First-principles data

Hg$_2$ZnS$_3$ (space group Cmc2$_1$), point defect Li$_\text{Zn}$ by HSE06 hybrid DFT -> transition level above valence band (+1/-1) 0.41 eV, transition level below conduction band (+1/-1) 0.85 eV